Q: What does r²SCAN+U give for FeP$_2$O$_7$ in P2$_1$, monoclinic?
A: The valence-band hole effective mass at an angle of 8° to a is 2.1 mₑ, the hole eff. mass (b direction) is 5.3 mₑ and the hole effective mass at 8 degrees from the direction perpendicular to the ab plane is 8.6 mₑ.

Q: What does r²SCAN+rVV10 give for KAlSb$_4$ in Pnma, orthorhombic?
A: The hole effective mass along the a axis is 0.16 mₑ, the hole eff. mass (b direction) is 0.59 mₑ and the c-axis hole effective mass is 1.0 mₑ.